Compound  Space group  Case  Functional  Remark  Result
amorphous phase of In-Ga-Zn-O with 2:1:1 cation stoichiometry  -  O atom (bonded to 3 In and 1 Zn; 2.75 Å from the defect) at an O vacancy holding one H (charge -1; as H on metal; the missing O was bonded to 2 In and 2 Zn; nearest metals Zn at 1.5 Å, In at 2.1 Å, In at 2.2 Å, Zn at 2.4 Å and In at 3.4 Å)  r²SCAN  not checked against measurements; a learned potential made the glass; it may ionize in a larger cell; metals trap two of the electrons, and in HSE06 such forms are almost never as stable as charge +1; without the cell's charged background, about 0.2 eV higher per unit of positive charge; with the core hole its sign may differ  ΔEB(O 1s, initial state) with respect to the pristine-film O average 0.30 eV; initial-state O 1s core-level binding energy shift relative to the same atom in the defect-free structure 0.20 eV
gas-phase dissociation InMe2(OMe) → InMe(OMe) + CH3  -  -  PBE0-D3(BJ)//ωB97X-D3(BJ)  not checked against measurements  dissociation energy at 0 K 2.52 eV
gas-phase dissociative ionization e⁻ + ZnCl(NEtMe) → Zn(NEtMe) + Cl⁺ + 2 e⁻  -  -  PBE0-D3(BJ)//ωB97X-D3(BJ)  not checked against measurements  reaction threshold energy from thermochemistry at 0 K 17.55 eV
gas-phase dissociative ionization e⁻ + Hf(OEt)4 → Hf(OEt)3 + OEt⁺ (rearranged) + 2 e⁻  -  -  ωB97M-V//ωB97X-D3(BJ)  not checked against measurements  reaction threshold energy from thermochemistry at 0 K 11.35 eV
a single W adatom on Rh(100)  -  -  r²SCAN+rVV10  the adatom is metastable, as it's lower once it enters or rearranges the surface; the program warned about an electronic state  shortest distance to an Rh atom at the most stable adsorption site 2.37 Å; vertical distance above the outermost atom of the clean surface, at the minimum-energy site 1.48 Å; atoms-in-molecules (AIM) charge at the lowest-energy site 0.82 e; magnitude of the Hirshfeld atomic spin population N↑ − N↓ of the adatom at the minimum-energy site 0.00 Bohr magnetons
initially clean w-ZnO(10-10) after exchanging 4.5 O per nm² for 2 F each  -  reaction O(surface) + 2 HF(g) → 2 F(surface) + H2O(g), 1.34 nm^2 surface supercell  RPBE//r²SCAN+rVV10  not checked against measurements  mean energy of reaction for building up this coverage from zero -1.22 eV; incremental reaction energy, averaged from 3.0 per nm² up to this coverage -0.92 eV
Si(100)-2×1 with the dangling bond of every dimer atom saturated by one Br  -  etch step (*Si)2(*SiBr)SiBr + HF(g) → (*Si)2(*SiBr)SiF + HBr(g) (HF replacing Br), supercell cross-section 1.18 nm²  r²SCAN+rVV10  -  product Si-F bond length (new bond) 1.60 Å
thermal ALD of Ir on Ir(111) from Ir(MeCp)(chd), then O2, then H2  -  doses: 10 Pa for 2 s then 100 Pa for 10 s then 100 Pa for 10 s, with 5 s purges, chd: 1,3-cyclohexadiene  a mean-field microkinetic model on RPBE//rev-vdW-DF2 (worse than guessing on published processes)  this model missed its lab check; the model has no sink for the precursor's carbon, so any that stays limits growth; etching; that may be false, as this functional puts deposition too far uphill; etching may be this functional's error  net per-cycle Ir growth at 100 °C -40 atoms/nm²; net per-cycle Ir growth at 200 °C -1300 atoms/nm²; net per-cycle Ir growth at 300 °C -12000 atoms/nm²; net per-cycle Ir growth at 400 °C -49000 atoms/nm²
ruthenium aluminide (RuAl)  Pm-3m, no. 221  (110)[001] shear with a fixed superimposed hydrostatic pressure of 8 GPa, other stresses relaxed to their hydrostatic values, stress and strain in excess of the hydrostatic preload  r²SCAN  not checked against measurements; run without spin, though a magnetic state lies lower at the highest stress; approximate; only a few wavevectors were tested  true stress at the onset of the first instability (soft phonon mode) 20.2 GPa; engineering shear strain at the onset of instability 18.5 %
gaseous ReOF4  -  name: tetrafluorooxorhenium  ωB97M-V//ωB97X-D3(BJ)  -  energy change of the cation on relaxation from the neutral geometry -0.42 eV; ΔE_relax (anion, neutral geometry → anion geometry) -0.41 eV
3C-silicon carbide  F-43m, no. 216  Zn_i migration, path: the lowest for long-range travel, charge +2  HSE  not checked against measurements  migration barrier 1.91 eV; pressure derivative of the migration barrier, dE_m/dP 1.1 Å^3; biaxial strain sensitivity of the activation energy for migration, (001) plane, tension positive -22 meV/%; smallest signed change in migration barrier per unit tensile strain over all orientations, uniaxial stress along [110] -55 meV/%; largest (most positive) strain coefficient of the migration energy among orientations, under uniaxial tension along [110] 32 meV/%
gas-phase ion-pair formation e⁻ + Si(NH2)(OMe)2 → Si(NH2)(OMe)⁺ + OCH3⁻ + e⁻  -  -  r²SCAN-D4//ωB97X-D3(BJ)  not checked against measurements  reaction threshold energy from thermochemistry at 0 K 9.53 eV
V_O + N near the interface of a-Al2O3 on a-InGaZn4O7  -  distance from interface 2 into the amorphous InGaZn4O7: 0.2 Å  HSE  one site in one model; this method missed its lab check  isotropic 14N hyperfine splitting constant of the atom bearing the most spin density, in the +2 charge state 39.7 MHz
clean (0001) face of Al2O3 in the alpha phase  -  surface Al atom (bonded to 3 O, and to F of the adsorbate; 0.3 Å above the adsorbate-free surface's top heavy atom) beside intact adsorbed XeF2, adsorption density 0.73 nm⁻²  r²SCAN ΔSCF on r²SCAN+rVV10 geometries  its lab check passed, but had no case like this; its calibration, in a metal, may not carry over; at best metastable, as a reacted form is lower  Al 2p3/2 BE (vs. E_vac of the adsorbate-free surface, one-point calibration to experiment) 78.53 eV
gas-phase reaction GaMe2(OCH2CF3) → GaMe2 + OCH2CF3  -  -  a collision-limit estimate on r²SCAN-D4//PBE0-D3(BJ)  not checked against measurements  log10 of the upper-bound first-order rate constant (s⁻¹) in the high-pressure limit at 200 °C -24.4; log10 of the upper-bound first-order rate constant (s⁻¹) in the high-pressure limit at 300 °C -16.6; log10 of the upper-bound first-order rate constant (s⁻¹) in the high-pressure limit at 400 °C -11.2
a-SiO2 slab with 4.1 surface OH per nm²  -  reaction O-H* + Ir(acac)3 → O-Ir(acac)2* + Hacac (Ir(acac)3 = tris(acetylacetonato)iridium) at a full inhibitor layer of (dimethylamino)trimethylsilane (bound by SiMe3(NMe2) + H* → SiC3H9* + C2H7N; 2.8 per nm²), simulation cell cross-section 1.45 nm²  r²SCAN+rVV10  not checked against measurements; from a constrained structure, not a true saddle; one patch of a glass that a learned potential made; the slab has a lower form  ETS relative to the separated reactants 3.80 eV